ordered Sn0.75Si0.25O2 in Cmmm, nitrogen-for-oxygen substitution (next to 1 Si and 2 Sn), 1/16 substitution by mBJ -> M_tot per cell 1 μB, largest single-site spin moment (m_max) 0.657 μB
ordered In0.5Ga0.5S in Pmn21, neutral gallium vacancy, 32-atom simulation cell by GGA-PBE (remark: doubtful) -> M_tot per cell 0.000 μB, largest single-site spin moment (m_max) 0.000 μB
Rb3CsCl3I in Pm-3m, selenium-for-iodine substitution, 1/4 substitution by RPBE -> M_tot per cell 1 μB, largest single-site spin moment (m_max) 0.821 μB
HfZrSi2O8 in I-4m2, antimony-for-silicon substitution (site 1 of 2), 1/6 substitution by GGA-PBEsol (remark: doubtful) -> M_tot per cell 0.374 μB, largest single-site spin moment (m_max) 0.078 μB
TiSnS4 in P-3m1, nitrogen-for-sulfur substitution (next to 3 Ti), biaxial ε∥ = -0.8% on (0001), doping level 1/16 by PBE+D3(BJ) (remark: doubtful) -> M_tot per cell 0.287 μB, largest single-site spin moment (m_max) 0.081 μB
diaboleite (H4Pb2CuO4Cl2), neutral chlorine vacancy (4-fold site), 26-atom simulation cell by PBE+U -> M_tot per cell 1 μB, largest single-site spin moment (m_max) 0.408 μB
scheelite-type LuVO4 in I41/a, neutral vanadium vacancy, 24-atom simulation cell by GGA-PBE -> M_tot per cell 5 μB, largest single-site spin moment (m_max) 0.787 μB
rock-salt InN, silicon-for-nitrogen substitution, 1/16 substitution by GGA-PBE (remark: doubtful: the moment doesn't fit the electron count, so bands are partly filled on this k-mesh) -> M_tot per cell 0.777 μB, largest single-site spin moment (m_max) 0.075 μB
W2MoCrN4 in Cm, carbon-for-nitrogen substitution (next to 3 Cr and 3 W), 1/12 substitution by PBE+rVV10L (remark: doubtful) -> M_tot per cell 2.799 μB
CrGaO3 in R3c, neutral oxygen vacancy, 40-atom simulation cell by r²SCAN -> M_tot per cell 24 μB, largest single-site spin moment (m_max) 2.989 μB
Ge2SiN4 in I-42d, neutral germanium vacancy, 28-atom simulation cell by GGA-PBEsol -> M_tot per cell 4 μB, largest single-site spin moment (m_max) 0.435 μB
AlBN2 in Pm, neutral boron vacancy, 32-atom simulation cell by GGA-PBEsol -> M_tot per cell 0.981 μB, largest single-site spin moment (m_max) 0.212 μB